DFT-r2SCAN predicts that In substituting for Pb in pyrite-type PbO2 (Pa-3) (1 in 8) has a lattice constant a of 5.356 Å, a mean distance from the doped site to its 6 nearest neighbours of 2.189 Å and a change in volume per atom of -0.583 %.
DFT (LDA) predicts that an isolated sheet of ZnBr₂ has an ionization energy of 7.04 eV.
DFT-HSE06 gives a neutral germanium-on-titanium antisite (Ge_Ti) in TiRuGe (Pnma) (24-atom cell) a density of states within about 0.4 eV of the Fermi level of 0.171 states/eV per atom.
DFT-PBEsol gives a neutral platinum-on-lanthanum antisite (Pt_La) in LaPt₄Zn₂Al (R3̄m) (32-atom cell, from the pure elements) a defect formation energy of 3.96 eV.
DFT (LDA) gives BaSrTiS₄ (I4mm) a computed band gap of 0.00 eV.
mBEEF gives substitutional niobium on the iridium site (Nb_Ir) in Ca₄IrO₆ (R3̄c) (1 in 4) (remark: doubtful: it includes the strain energy of another functional's geometry) a substitution energy of -7.02 eV.
DFT-r2SCAN gives Pt₆CuAgZn (Fmm2) a mean distance from Ag to its 12 nearest neighbours of 2.760 Å.
PET-OMAD-S (machine-learned potential) predicts that HfTiZnGa (I4̄m2) has an energy of formation of -0.36 eV/atom.
OFR2 gives Re substituting for Cr in L12 CrPt3 (Pm-3m) (1 in 8) (remark: doubtful: it includes the strain energy of another functional's geometry) a substitution energy of 0.90 eV.
MACE-MPA-0 (machine-learned potential) gives Ta6NbCo6 (R-3m) a volume of 14.4 Å³/atom.
MACE-MPA-0 (machine-learned potential) predicts that Pt substituting for Cu in chalcopyrite CuAlS2 (I-42d) (1 in 8) has a substitution energy of 1.35 eV.
DFT-HSE06 predicts that the ScTi₄Ir₅ (110) surface (P4/mmm) (8.3 Å film) (remark: doubtful: it includes the strain energy of another functional's geometry) has a surface energy of 2.32 J/m2.
PET-OMAD-S (machine-learned potential) gives LuPb₂ (I4/mmm) an energy of formation of -0.24 eV/atom.
DFT-r2SCAN predicts that Cd6SSe5 (P31m) has a bulk modulus of 53 GPa.
HSE03 predicts that a film with its surfaces parallel to the (110) planes of Ba₂MgAu (about 8 Å thick (on the ordered crystal's own axes)) has a computed band gap of 0.00 eV.
DFT-HSE06 gives the Sc₂Se₃ (001) surface (Fddd) (11.4 Å film) an ionization energy of 5.87 eV.
DFT-HSE06 predicts that a neutral copper vacancy (V_Cu) (site 5 of 6) in Pt₂Cu₃ (Pm) (30-atom cell, Cu-rich) (remark: doubtful: it includes the strain energy of another functional's geometry) has a defect formation energy of 1.41 eV.
DFT-HSE06 gives a neutral O vacancy (site 2 of 3) in RhPO5 (C2/c) (28-atom cell) a density of states within about 0.4 eV of the Fermi level of 0.008 states/eV per atom, a net spin moment of the cell of 0.000 μB and a largest spin moment on one atom of 0.806 μB.
DFT-PBEsol predicts that K₆Na₆Bi₃Sb (Cm) has a density of 3.209 g/cm³, a mean distance to the nearest neighbour of 3.357 Å, a lattice constant a of 23.49 Å, a lattice constant b of 5.599 Å, a lattice constant c of 9.685 Å and a β of the conventional cell of 114.3 °.
DFT-HSE06 predicts that the TaCu₅ (101) surface (P4/mmm) (7.8 Å film) has a density of states within about 0.2 eV of the Fermi level of 0.339 states/eV per atom.
r2SCAN+rVV10 gives the Ni₈N (111) surface (Fm3̄m) (4.1 Å film) (remark: doubtful) a spin polarisation near the Fermi level of -31.58 % and a largest spin moment on one atom of 1.010 μB.
WC predicts that MgNiSi (P4/nmm) has a volume of 15.0 Å³/atom.
DFT-PBEsol predicts that Y₃CuAl₃Ge₂ (P6̄2m) (remark: without LO-TO splitting) has a top optical phonon of 311 cm-1.
DFT-r2SCAN gives Cs₂Cu₂CrTe₄ (C2/m) a volume of 30.6 Å³/atom.